Computed values

When an O atom (neighbours Ga at 1.90 Å (which has 5 O), Ga at 1.95 Å (6 O), Zn at 1.97 Å (4 O); 2.69 Å from the defect) at interstitial H (charge -1; as H on metal; nearest metals Ga at 1.5 Å, Zn at 2.0 Å, Ga at 3.0 Å, Ga at 3.3 Å and Ga at 3.3 Å) in amorphous Ga-Zn mixed oxide with a molar Ga-to-Zn ratio of 5:1 is calculated with DFT (r2SCAN) (remark: not checked against measurements; a learned potential made the glass; usually not the lowest form at this charge; includes a lasting rearrangement of the glass; without the cell's charged background, about 0.2 eV higher per unit of positive charge; with the core hole its sign may differ), the initial-state O 1s binding-energy shift (relative to its element's mean in the defect-free film) is -1.08 eV and the initial-state O 1s binding-energy shift (relative to the same atom without the defect) is -0.91 eV. We ran DFT (r2SCAN) on an O atom (bonded to 1 In and 2 Zn; 1.56 Å from the defect) at interstitial H (charge -1; as a hydroxyl; nearest metals Zn at 2.2 Å, In at 2.4 Å, Zn at 2.4 Å, Zn at 2.7 Å and Zn at 3.0 Å) in amorphous multicomponent oxide with In, Ga and Zn cations in a mole ratio of 1:1:2 (remark: not checked against measurements; a learned potential made the glass; it may ionize in a larger cell; metals trap two of the electrons, and in HSE06 such forms are almost never as stable as charge +1; without the cell's charged background, about 0.2 eV higher per unit of positive charge; with the core hole its sign may differ) and found that its initial-state O 1s binding-energy shift (relative to its element's mean in the defect-free film) is -0.64 eV and its initial-state O 1s binding-energy shift (relative to the same atom without the defect) is -0.09 eV. When an O atom (bonded to 1 In and 2 Ga; 3.34 Å from the defect) at interstitial H (charge -1; as a hydroxyl; nearest metals Ga at 2.5 Å, In at 2.7 Å, In at 2.8 Å, In at 3.2 Å and Ga at 3.2 Å) in amorphous multicomponent oxide with In, Ga and Zn cations in a mole ratio of 1:4:1 is calculated with DFT (r2SCAN) (remark: not checked against measurements; a learned potential made the glass; metals trap two of the electrons, and in HSE06 such forms are almost never as stable as charge +1; without the cell's charged background, about 0.2 eV higher per unit of positive charge; with the core hole its sign may differ), the initial-state O 1s binding-energy shift (relative to its element's mean in the defect-free film) is -0.56 eV and the initial-state O 1s binding-energy shift (relative to the same atom without the defect) is -0.14 eV. When an O atom (bonded to 2 In, 1 Ga and 1 Zn; 3.45 Å from the defect) at an O vacancy (charge 0; the missing O was bonded to 2 In, 1 Ga and 1 Zn; nearest metals Zn at 1.4 Å, In at 1.8 Å, In at 2.3 Å, Ga at 2.7 Å and Ga at 3.8 Å) in amorphous multicomponent oxide with In, Ga and Zn cations in a mole ratio of 2:3:1 is calculated with DFT (r2SCAN) (remark: not checked against measurements; a learned potential made the glass; with the core hole its sign may differ), the initial-state O 1s binding-energy shift (relative to its element's mean in the defect-free film) is -0.06 eV and the initial-state O 1s binding-energy shift (relative to the same atom without the defect) is -0.13 eV. We ran DFT (r2SCAN) on an O atom (bonded to 3 In; 3.06 Å from the defect) at an O vacancy holding one H (charge +1; as H on metal; the missing O was bonded to 3 In and 1 Zn; nearest metals In at 2.1 Å, In at 2.2 Å, In at 2.6 Å, Zn at 3.3 Å and In at 3.4 Å) in amorphous In-Zn mixed oxide with a molar In-to-Zn ratio of 5:1 (remark: not checked against measurements; a learned potential made the glass; without the cell's charged background, about 0.2 eV higher per unit of positive charge; with the core hole its sign may differ) and found that its initial-state O 1s binding-energy shift (relative to its element's mean in the defect-free film) is 0.38 eV and its initial-state O 1s binding-energy shift (relative to the same atom without the defect) is 0.10 eV. We ran DFT (r2SCAN) on an O atom (bonded to 2 In and 2 Zn; 3.76 Å from the defect) at interstitial H (charge -1; as H on metal; nearest metals Zn at 1.6 Å, In at 2.2 Å, Zn at 2.4 Å, Zn at 3.1 Å and In at 3.3 Å) in amorphous In-Zn mixed oxide with a molar In-to-Zn ratio of 1:2 (remark: not checked against measurements; a learned potential made the glass; usually not the lowest form at this charge; without the cell's charged background, about 0.2 eV higher per unit of positive charge; with the core hole its sign may differ) and found that its initial-state O 1s binding-energy shift (relative to its element's mean in the defect-free film) is -0.08 eV and its initial-state O 1s binding-energy shift (relative to the same atom without the defect) is -0.12 eV. When an O atom (neighbours Ga at 1.87 Å (which has 4 O), Zn at 1.89 Å (3 O), Zn at 1.92 Å (3 O); 2.69 Å from the defect) at an O vacancy holding one H (charge +1; as H on metal; the missing O was bonded to 1 Ga and 2 Zn; nearest metals Ga at 1.8 Å, Zn at 1.9 Å, Zn at 2.4 Å, Zn at 3.3 Å and Zn at 3.4 Å) in amorphous Ga-Zn oxide (Ga:Zn = 1:2) is calculated with DFT (r2SCAN) (remark: not checked against measurements; a learned potential made the glass; without the cell's charged background, about 0.2 eV higher per unit of positive charge; with the core hole its sign may differ), the initial-state O 1s binding-energy shift (relative to its element's mean in the defect-free film) is 0.15 eV and the initial-state O 1s binding-energy shift (relative to the same atom without the defect) is 0.64 eV. When an O atom (bonded to 1 In, 1 Ga and 1 Zn; 3.65 Å from the defect) at an O vacancy holding one H (charge -1; as H on metal; the missing O was bonded to 2 In and 2 Zn; nearest metals In at 1.7 Å, In at 2.1 Å, Zn at 2.3 Å, Zn at 2.3 Å and In at 3.2 Å) in amorphous multicomponent oxide with In, Ga and Zn cations in a mole ratio of 4:2:3 is calculated with DFT (r2SCAN) (remark: not checked against measurements; a learned potential made the glass; metals trap two of the electrons, and in HSE06 such forms are almost never as stable as charge +1; without the cell's charged background, about 0.2 eV higher per unit of positive charge; with the core hole its sign may differ), the initial-state O 1s binding-energy shift (relative to its element's mean in the defect-free film) is -0.46 eV and the initial-state O 1s binding-energy shift (relative to the same atom without the defect) is -0.07 eV. We ran DFT (r2SCAN) on an O atom (bonded to 3 In and 1 Zn; 3.23 Å from the defect) at an O vacancy (charge +2; the missing O was bonded to 2 In and 1 Ga; nearest metals Ga at 2.1 Å, In at 2.3 Å, In at 3.2 Å, In at 3.2 Å and Zn at 4.0 Å) in low-density non-crystalline InGaZnO4 (mass density 4.75 g/cm³) (remark: not checked against measurements; a learned potential made the glass; includes a lasting rearrangement of the glass; without the cell's charged background, about 0.2 eV higher per unit of positive charge; with the core hole its sign may differ) and found that its initial-state O 1s binding-energy shift (relative to its element's mean in the defect-free film) is -0.33 eV and its initial-state O 1s binding-energy shift (relative to the same atom without the defect) is 0.04 eV. When an O atom (bonded to 1 Ga and 2 Zn; to 1 Ga and 3 Zn without the defect; 3.08 Å from the defect) at an O vacancy with one H 3.6 Å away (charge -1; as H on metal; the missing O was bonded to 1 Ga and 3 Zn; the metals nearest to the vacant site are Zn at 1.2 Å, Ga at 1.6 Å, Zn at 2.4 Å, Ga at 3.0 Å and Ga at 3.5 Å) in amorphous multicomponent oxide with In, Ga and Zn cations in a mole ratio of 1:3:2 is calculated with DFT (r2SCAN) (remark: not checked against measurements; a learned potential made the glass; metals trap two of the electrons, and in HSE06 such forms are almost never as stable as charge +1; without the cell's charged background, about 0.2 eV higher per unit of positive charge; with the core hole its sign may differ), the initial-state O 1s binding-energy shift (relative to its element's mean in the defect-free film) is -0.12 eV and the initial-state O 1s binding-energy shift (relative to the same atom without the defect) is -0.37 eV. We ran DFT (r2SCAN) on an O atom (bonded to 3 In; to 4 In without the defect; 3.51 Å from the defect) at an O vacancy with one H 2.7 Å away (charge -1; as H on metal; the missing O was bonded to 2 In and 1 Ga; the metals nearest to the vacant site are In at 1.5 Å, Ga at 1.7 Å, In at 2.9 Å, Zn at 3.2 Å and In at 3.3 Å) in amorphous In-Ga-Zn oxide (In:Ga:Zn = 3:1:1) (remark: not checked against measurements; a learned potential made the glass; metals trap two of the electrons, and in HSE06 such forms are almost never as stable as charge +1; includes a lasting rearrangement of the glass; without the cell's charged background, about 0.2 eV higher per unit of positive charge; with the core hole its sign may differ) and found that its initial-state O 1s binding-energy shift (relative to its element's mean in the defect-free film) is 0.00 eV and its initial-state O 1s binding-energy shift (relative to the same atom without the defect) is -0.40 eV. When an O atom (bonded to 3 In and 1 Ga; 2.65 Å from the defect) at interstitial H (charge +1; as a hydroxyl; nearest metals In at 2.5 Å, In at 2.5 Å, In at 2.8 Å, In at 3.0 Å and In at 3.1 Å) in amorphous In-Ga mixed oxide with a molar In-to-Ga ratio of 2:1 is calculated with DFT (r2SCAN) (remark: not checked against measurements; a learned potential made the glass; without the cell's charged background, about 0.2 eV higher per unit of positive charge; with the core hole its sign may differ), the initial-state O 1s binding-energy shift (relative to its element's mean in the defect-free film) is 0.01 eV and the initial-state O 1s binding-energy shift (relative to the same atom without the defect) is 0.10 eV. We ran DFT (r2SCAN) on an O atom (bonded to 2 Ga and 2 Zn; 3.87 Å from the defect) at an O vacancy holding two H (charge +2; as one H on metal and a hydroxyl; the missing O was bonded to 2 Ga and 1 Zn; nearest metals Ga at 1.7 Å, Ga at 1.9 Å, Zn at 2.3 Å, Zn at 2.7 Å and Ga at 3.4 Å) in amorphous Ga-Zn mixed oxide with a molar Ga-to-Zn ratio of 1:1 (remark: not checked against measurements; a learned potential made the glass; without the cell's charged background, about 0.2 eV higher per unit of positive charge; with the core hole its sign may differ) and found that its initial-state O 1s binding-energy shift (relative to its element's mean in the defect-free film) is 0.40 eV and its initial-state O 1s binding-energy shift (relative to the same atom without the defect) is -0.06 eV. We ran DFT (r2SCAN) on an O atom (bonded to 3 Ga; 2.43 Å from the defect) (the higher in shift of 2 such) at an O vacancy (charge +2; the missing O was bonded to 1 In and 2 Ga; nearest metals Ga at 2.2 Å, Ga at 2.4 Å, Ga at 2.8 Å, Ga at 2.8 Å and In at 2.9 Å) in amorphous In-Ga oxide (In:Ga = 1:5) (remark: not checked against measurements; a learned potential made the glass; without the cell's charged background, about 0.2 eV higher per unit of positive charge; with the core hole its sign may differ) and found that its initial-state O 1s binding-energy shift (relative to its element's mean in the defect-free film) is 0.21 eV and its initial-state O 1s binding-energy shift (relative to the same atom without the defect) is 0.62 eV. When an O atom (bonded to 2 In and 2 Ga; to 2 In and 1 Ga without the defect; 3.87 Å from the defect) at an O vacancy (charge +2; the missing O was bonded to 3 In and 1 Ga; nearest metals In at 2.1 Å, In at 2.2 Å, In at 2.6 Å, Ga at 2.6 Å and In at 3.6 Å) in amorphous In-Ga mixed oxide with a molar In-to-Ga ratio of 3:1 is calculated with DFT (r2SCAN) (remark: not checked against measurements; a learned potential made the glass; without the cell's charged background, about 0.2 eV higher per unit of positive charge; with the core hole its sign may differ), the initial-state O 1s binding-energy shift (relative to its element's mean in the defect-free film) is 0.03 eV and the initial-state O 1s binding-energy shift (relative to the same atom without the defect) is 0.25 eV. When an O atom (bonded to 3 In and 1 Zn; 2.80 Å from the defect) at an O vacancy holding one H (charge -1; as H on metal; the missing O was bonded to 3 In and 1 Zn; nearest metals In at 2.0 Å, In at 2.0 Å, Zn at 2.3 Å, In at 2.5 Å and In at 3.7 Å) in amorphous In-Ga-Zn oxide (In:Ga:Zn = 5:1:3) is calculated with DFT (r2SCAN) (remark: not checked against measurements; a learned potential made the glass; it may ionize in a larger cell; metals trap two of the electrons, and in HSE06 such forms are almost never as stable as charge +1; without the cell's charged background, about 0.2 eV higher per unit of positive charge; with the core hole its sign may differ), the initial-state O 1s binding-energy shift (relative to its element's mean in the defect-free film) is -0.08 eV and the initial-state O 1s binding-energy shift (relative to the same atom without the defect) is 0.03 eV. When an O atom (bonded to 2 In and 1 Zn; 3.34 Å from the defect) at two interstitial H from a split H2 (charge 0; as one H on metal and a hydroxyl; the metals nearest to either H are Zn at 1.7 Å, Zn at 1.7 Å, Zn at 2.3 Å, Zn at 2.4 Å and Zn at 2.6 Å) in amorphous In-Zn mixed oxide with a molar In-to-Zn ratio of 1:5 is calculated with DFT (r2SCAN) (remark: not checked against measurements; a learned potential made the glass; with the core hole its sign may differ), the initial-state O 1s binding-energy shift (relative to its element's mean in the defect-free film) is -0.19 eV and the initial-state O 1s binding-energy shift (relative to the same atom without the defect) is 0.09 eV. We ran DFT (r2SCAN) on an O atom (bonded to 2 Ga and 1 Zn; 2.53 Å from the defect) at an O vacancy holding one H (charge -1; as H on metal; the missing O was bonded to 2 Ga and 1 Zn; nearest metals Zn at 1.8 Å, Ga at 1.8 Å, Ga at 2.4 Å, Ga at 3.0 Å and Ga at 3.2 Å) in amorphous Ga-Zn mixed oxide with a molar Ga-to-Zn ratio of 2:1 (remark: not checked against measurements; a learned potential made the glass; it may ionize in a larger cell; metals trap two of the electrons; without the cell's charged background, about 0.2 eV higher per unit of positive charge; with the core hole its sign may differ) and found that its initial-state O 1s binding-energy shift (relative to its element's mean in the defect-free film) is -0.04 eV and its initial-state O 1s binding-energy shift (relative to the same atom without the defect) is 0.17 eV. When an O atom (neighbours Ga at 1.85 Å (which has 4 O), Zn at 1.97 Å (4 O), Zn at 2.10 Å (4 O), In at 2.24 Å (6 O); 3.59 Å from the defect) at an O vacancy (charge 0; the missing O was bonded to 2 In and 2 Zn; nearest metals In at 1.8 Å, In at 1.9 Å, Zn at 2.0 Å, Zn at 2.6 Å and Ga at 3.7 Å) in amorphous multicomponent oxide with In, Ga and Zn cations in a mole ratio of 5:1:6 is calculated with DFT (r2SCAN) (remark: not checked against measurements; a learned potential made the glass; with the core hole its sign may differ), the initial-state O 1s binding-energy shift (relative to its element's mean in the defect-free film) is 0.59 eV and the initial-state O 1s binding-energy shift (relative to the same atom without the defect) is 0.58 eV. We ran DFT (r2SCAN) on an O atom (bonded to 2 In and 2 Zn; 3.74 Å from the defect) at an O vacancy holding one H (charge -1; as H on metal; the missing O was bonded to 3 In; nearest metals In at 1.7 Å, In at 2.3 Å, In at 2.5 Å, In at 3.0 Å and In at 3.0 Å) in amorphous In-Zn mixed oxide with a molar In-to-Zn ratio of 2:1 (remark: not checked against measurements; a learned potential made the glass; the structure isn't a minimum in HSE06; it may ionize in a larger cell; metals trap two of the electrons, and in HSE06 such forms are almost never as stable as charge +1; without the cell's charged background, about 0.2 eV higher per unit of positive charge; with the core hole its sign may differ) and found that its initial-state O 1s binding-energy shift (relative to its element's mean in the defect-free film) is 0.09 eV and its initial-state O 1s binding-energy shift (relative to the same atom without the defect) is -0.08 eV. When an O atom (bonded to 2 Ga and 1 Zn; to 3 Ga and 1 Zn without the defect; 3.47 Å from the defect) at an O vacancy with one H 3.3 Å away (charge -1; as H on metal; the missing O was bonded to 2 Ga and 1 Zn; the metals nearest to the vacant site are In at 1.5 Å, Ga at 1.8 Å, Zn at 2.1 Å, In at 3.2 Å and Ga at 3.3 Å) in amorphous In-Ga-Zn oxide (In:Ga:Zn = 1:2:1) is calculated with DFT (r2SCAN) (remark: not checked against measurements; a learned potential made the glass; metals trap two of the electrons, and in HSE06 such forms are almost never as stable as charge +1; without the cell's charged background, about 0.2 eV higher per unit of positive charge; with the core hole its sign may differ), the initial-state O 1s binding-energy shift (relative to its element's mean in the defect-free film) is -0.11 eV and the initial-state O 1s binding-energy shift (relative to the same atom without the defect) is -0.36 eV. We ran DFT (r2SCAN) on an O atom (bonded to 1 In, 1 Ga and 2 Zn; 2.86 Å from the defect) at interstitial H (charge -1; as a hydroxyl; nearest metals Ga at 2.3 Å, Zn at 2.6 Å, In at 2.7 Å, Ga at 2.8 Å and In at 2.8 Å) in amorphous multicomponent oxide with In, Ga and Zn cations in a mole ratio of 3:1:2 (remark: not checked against measurements; a learned potential made the glass; it may ionize in a larger cell; metals trap two of the electrons, and in HSE06 such forms are almost never as stable as charge +1; without the cell's charged background, about 0.2 eV higher per unit of positive charge; with the core hole its sign may differ) and found that its initial-state O 1s binding-energy shift (relative to its element's mean in the defect-free film) is 0.63 eV and its initial-state O 1s binding-energy shift (relative to the same atom without the defect) is -0.16 eV. When an O atom (bonded to 3 In; 2.93 Å from the defect) at an O vacancy holding two H (charge 0; as two H on metals; the missing O was bonded to 1 Ga and 3 Zn; nearest metals Zn at 1.9 Å, Zn at 2.0 Å, Zn at 2.5 Å, Ga at 3.2 Å and Zn at 3.3 Å) in amorphous multicomponent oxide with In, Ga and Zn cations in a mole ratio of 2:1:3 is calculated with DFT (r2SCAN) (remark: not checked against measurements; a learned potential made the glass; with the core hole its sign may differ), the initial-state O 1s binding-energy shift (relative to its element's mean in the defect-free film) is -0.23 eV and the initial-state O 1s binding-energy shift (relative to the same atom without the defect) is 0.17 eV. We ran DFT (r2SCAN) on an O atom (bonded to 2 In and 2 Zn; 3.31 Å from the defect) at an O vacancy holding two H (charge +2; as one H on metal and a hydroxyl; the missing O was bonded to 3 In and 1 Zn; nearest metals Zn at 1.7 Å, In at 2.0 Å, In at 2.6 Å, In at 3.0 Å and In at 3.6 Å) in amorphous In-Zn oxide (In:Zn = 1:3) (remark: not checked against measurements; a learned potential made the glass; without the cell's charged background, about 0.2 eV higher per unit of positive charge; with the core hole its sign may differ) and found that its initial-state O 1s binding-energy shift (relative to its element's mean in the defect-free film) is -0.04 eV and its initial-state O 1s binding-energy shift (relative to the same atom without the defect) is -0.09 eV.